First-principles data

Crystal & Symmetry & System & Method & Remark & Result \\
\hline
In$_{2}$Al$_{2}$As$_{3}$P & Fmm2, #42 & Hg$_\text{In}$ defect, 10% Hg & r²SCAN & doubtful & total magnetic moment per cell 0.500 Bohr magnetons; maximum local spin moment 0.064 Bohr magnetons \\
Ta$_{2}$RuCo & P4/mmm, #123 & - & PET-OMat-S (machine-learned potential) & not the ground state & bulk modulus B 224 GPa \\
NaYS2 & R-3m & (11-20) surface, 6.0 Å film & PET-OMAD-S (machine-learned potential) & - & γ$_{surf}$ 0.99 J/m² \\
orthorhombic NiGe(010) slab & Pnma, #62 & 5.2 Å film & LDA & - & E$_{vac}$ − E$_{F}$ 4.77 eV \\